amorphous form of In₂O₃, O atom (of a hydroxyl; neighbours In at 2.11 Å (which has 5 O), In at 2.25 Å (4 O), In at 2.46 Å (5 O); H at 1.027 Å; 1.03 Å from the defect) at interstitial H (charge -1; as a hydroxyl; nearest metals In at 2.5 Å, In at 2.7 Å, In at 2.8 Å, In at 2.9 Å and In at 2.9 Å) by LAK on r²SCAN geometries (remark: such values missed their lab check; a learned potential made the glass; it may ionize in a larger cell; metals trap two of the electrons, and in HSE06 such forms are almost never as stable as charge +1; includes a lasting rearrangement of the glass; the sign means little, as η is near 1) => ¹⁷O quadrupole coupling C_Q (eQV_zz/h) -3.30 MHz, EFG asymmetry parameter η 0.82
amorphous mixed oxide of indium, gallium and zinc in the atomic proportions 3:2:1, O atom (bonded to 2 In and 2 Ga at 1.89 to 2.21 Å), defect-free, quenched sample 6 by HSE06 on r²SCAN geometries (remark: such values missed their lab check; a learned potential made the glass) => ¹⁷O quadrupole coupling C_Q (eQV_zz/h) 2.14 MHz
amorphous In-Zn oxide (In:Zn = 5:1), O atom (bonded to 3 In and 1 Zn; 3.29 Å from the defect) at an O vacancy (charge +2; the missing O was bonded to 4 In; nearest metals In at 2.3 Å, In at 2.7 Å, In at 2.7 Å, In at 2.8 Å and In at 3.4 Å) by DFT (r2SCAN) (remark: such values missed their lab check; a learned potential made the glass) => ¹⁷O quadrupole coupling C_Q (eQV_zz/h) 3.55 MHz, EFG asymmetry parameter η 0.14
amorphous indium zinc oxide with an atomic In:Zn ratio of 2:1, O atom (bonded to 3 In and 1 Zn; 3.80 Å from the defect) at an O vacancy with one H 2.5 Å away (charge -1; as H on metal; the missing O was bonded to 4 In; the metals nearest to the vacant site are In at 1.6 Å, In at 1.9 Å, In at 2.4 Å, In at 2.6 Å and Zn at 3.6 Å) by DFT (r2SCAN) (remark: such values missed their lab check; a learned potential made the glass; it may ionize in a larger cell; metals trap two of the electrons, and in HSE06 such forms are almost never as stable as charge +1; the sign means little, as η is near 1) => ¹⁷O quadrupole coupling C_Q (eQV_zz/h) 2.61 MHz, EFG asymmetry parameter η 0.98
amorphous Ga-Zn oxide (Ga:Zn = 1:5), O atom (bonded to 4 Zn; 2.97 Å from the defect) (the higher in coupling of 2 such) at an O vacancy with one H 2.3 Å away (charge -1; as H on metal; the missing O was bonded to 1 Ga and 3 Zn; the metals nearest to the vacant site are Zn at 1.3 Å, Ga at 1.5 Å, Zn at 2.0 Å, Zn at 2.4 Å and Zn at 3.5 Å) by HSE06 on r²SCAN geometries (remark: such values missed their lab check; a learned potential made the glass; metals trap two of the electrons, and in HSE06 such forms are almost never as stable as charge +1) => ¹⁷O quadrupole coupling C_Q (eQV_zz/h) 3.62 MHz
a-InGaZnO₄ cooled at a rate of 3 × 10¹² K/s, O atom (bonded to 2 In, 1 Ga and 1 Zn; to 1 In, 1 Ga and 1 Zn without the defect; 3.32 Å from the defect) at an O vacancy with one H 3.6 Å away (charge -1; as H on metal; the missing O was bonded to 2 In and 1 Zn; the metals nearest to the vacant site are Zn at 1.4 Å, Ga at 1.5 Å, In at 2.4 Å, Zn at 2.9 Å and Zn at 3.5 Å) by DFT (r2SCAN) (remark: such values missed their lab check; a learned potential made the glass; metals trap two of the electrons, and in HSE06 such forms are almost never as stable as charge +1; the sign means little, as η is near 1) => ¹⁷O quadrupole coupling C_Q (eQV_zz/h) 2.22 MHz, EFG asymmetry parameter η 0.97
amorphous indium zinc oxide with an atomic In:Zn ratio of 1:2, O atom (bonded to 2 In and 2 Zn; to 3 In and 1 Zn without the defect; 2.94 Å from the defect) at an O vacancy (charge +2; the missing O was bonded to 2 In and 2 Zn; nearest metals In at 2.4 Å, In at 2.4 Å, Zn at 2.5 Å, Zn at 2.5 Å and Zn at 2.8 Å) by LAK on r²SCAN geometries (remark: such values missed their lab check; a learned potential made the glass; includes a lasting rearrangement of the glass) => ¹⁷O quadrupole coupling C_Q (eQV_zz/h) -1.74 MHz
amorphous mixed oxide of indium, gallium and zinc in the atomic proportions 2:3:1, O atom (bonded to 1 In, 1 Ga and 1 Zn; to 2 In, 1 Ga and 1 Zn without the defect; 3.19 Å from the defect) at an O vacancy (charge +2; the missing O was bonded to 2 In and 2 Ga; nearest metals Ga at 2.4 Å, In at 2.5 Å, Ga at 2.6 Å, In at 2.9 Å and In at 3.6 Å) by DFT (r2SCAN) (remark: such values missed their lab check; a learned potential made the glass) => ¹⁷O quadrupole coupling C_Q (eQV_zz/h) 3.95 MHz, EFG asymmetry parameter η 0.56